DFT results

1. CuGa2AsTe2 in I-4m2: PET-MAD-S 1.6 (machine-learned potential) enthalpy of formation -0.38 eV per atom
2. TiSnS3Se in Imm2, (110) surface, 15.1 Å film: GGA-PBEsol ionization potential (IP) 5.95 eV
3. Hf-Ir-In compound HfIrIn in P-62m, (10-10) surface plane, 22.1-Å-thick slab: HSE06 work function Φ 4.22 eV
4. Ba8SiGeBr8 in P-1: PBEsol+D3(BJ) (remark: doubtful) hole effective mass (harmonic mean over directions) 0.738 m_e
5. Rh-Pd compound RhPd5 in P4/mmm, (101) surface plane, 5.3-Å-thick slab: MS-B86bl (remark: doubtful: it includes the strain energy of another functional's geometry) surface energy per unit area 1.83 J/m²
6. stannite SnHgCu$_{2}$Se$_{4}$ in I-42m, substitutional Re impurity at the Sn site, 1 in 4: HSE06 (remark: doubtful: the moment doesn't fit the electron count, so bands are partly filled on this k-mesh) computed gap between the highest occupied and lowest unoccupied levels 0.000 eV, net spin magnetization integrated over the cell 1.25 μ_B, largest atomic spin magnetic moment 0.775 μ_B
7. Cu3Au-type Pt3Ti, In_Ti, site fraction 1/8: GGA-PBEsol (remark: doubtful) ΔE_sub 1.36 eV
8. Mg-Pt-In compound Mg3Pt3In2 in P63/mcm, B_i^×, 32 atoms per supercell, pure elements as reference: r2SCAN-L (remark: doubtful: it includes the strain energy of another functional's geometry) formation enthalpy 0.95 eV
9. tetragonal antiperovskite Li2HOCl, 2D form, layer count 1: LDA (remark: doubtful) E_vac − E_CBM 5.18 eV
10. Sr3Al2Ge2 in Immm, (010) surface, 4.8 Å film: HSE06 computed energy gap 0.00 eV
11. vanadium ruthenium silicide (VRu2Si) in P4/mmm: optB88-vdW (remark: doubtful) average DOS within approximately ±0.4 eV of the Fermi level 0.937 states/eV per atom, spin polarization near the Fermi level 49.91 %
12. Sr3Lu4O9 in R3: r²SCAN atomic volume 15.4 A^3/atom